DFT results

- orthorhombic Ba-Au-In compound BaAu3In2 in Cmcm, No. 63: r²SCAN unscreened plasma energy of free electrons 4.00 eV, least unscreened plasma energy over polarisations 3.28 eV, lowest plasmon 8.86 eV, plasmonic quality −ε1/ε2 at 633 nm 0.53, sunlight absorbed by an opaque piece 36 %, daylight through a 10 nm film 29 %
- orthorhombic hafnium silicide (Hf2Si) in Pnma, No. 62: r²SCAN states at the Fermi level per eV per atom of its element (Hf 5d) 0.95, states at the Fermi level per eV per atom of its element (Si 3p) 0.20
- orthorhombic Nb-V-Mo compound Nb3V2Mo3 in Immm, No. 71: r²SCAN elastic constant (C11) 368 GPa, elastic constant (C12) 136 GPa, elastic constant (C13) 135 GPa, elastic constant (C22) 310 GPa, elastic constant (C23) 184 GPa, elastic constant (C33) 322 GPa
- Ta5Mo in P2/m: r²SCAN unscreened plasma energy of free electrons 6.06 eV, least unscreened plasma energy over polarisations 5.99 eV, lowest plasmon 22.49 eV, plasmonic quality −ε1/ε2 at 633 nm 0.05, sunlight absorbed by an opaque piece 34 %, daylight through a 10 nm film 27 %
- Sr2ScBi2 in Ibam: HSE sizes of the largest moments within atomic spheres (Sc) 0.57 μB
- cubic calcium iridium germanide (Ca3Ir4Ge13) in Pm-3n, No. 223: r²SCAN (remark: metallic, and in good metals electrons carry most of the heat) bulk over shear modulus 1.76, longitudinal sound speed 4.80 km/s, transverse sound speed 2.73 km/s, mean sound speed 3.04 km/s, Debye temperature 342 K, minimum lattice thermal conductivity 0.82 W/(m K)
- hexagonal Li-Y-Ga compound LiYGa4 in P-6m2, No. 187: r²SCAN unscreened plasma energy of free electrons 1.80 eV, least unscreened plasma energy over polarisations 1.66 eV, lowest plasmon 14.04 eV, sunlight absorbed by an opaque piece 42 %, daylight through a 10 nm film 14 %, width of hyperbolic range 0.00 eV
- orthorhombic cesium neodymium molybdenum oxide (Cs3NdMo3O12) in Pnma, No. 62: r²SCAN nearest neighbours (Mo–O) 1.74 Å, nearest neighbours (Nd–O) 2.36 Å, nearest neighbours (Cs–O) 3.02 Å
- orthorhombic C6H16Cl2N12O in Cmc2_1, No. 36: r2SCAN+rVV10 formation energy -0.4 eV per atom
- hexagonal zirconium platinum phosphide (ZrPtP) in P-6m2, No. 187: r²SCAN mean Bader basin volume (Zr) 13.5 Å³, mean Bader basin volume (Pt) 21.0 Å³, mean Bader basin volume (P) 16.5 Å³
- triclinic Ba-Mg-Au compound Ba4MgAu in P-1, No. 2: r²SCAN formation energy -0.3 eV per atom
- Y3ZnAl3Sn2 in P-62m: r²SCAN shear modulus 45.4 GPa, Young's modulus 114 GPa, Poisson ratio 0.25, density 5.41 g/cm³, hydrostatic bulk modulus 76.1 GPa, universal anisotropy index 0.29